First-principles data

Ru(0001) surface under thermal ALD of Ru with [RuCl2(CO)3]2, O2 and NH3 supplied in turn, doses: 10 Pa for 2 s then 100 Pa for 10 s then 100 Pa for 10 s, with 5 s purges by a mean-field microkinetic model on RPBE//rev-vdW-DF2 (worse than guessing on published processes) (remark: this model missed its lab check; the model has no sink for the precursor's carbon, so any that stays limits growth; no growth of Ru, with solid RuO2 favoured; that may be false, as this functional puts deposition too far uphill; not yet steady) -> net Ru growth per cycle (300 °C) -0.012 atoms/nm²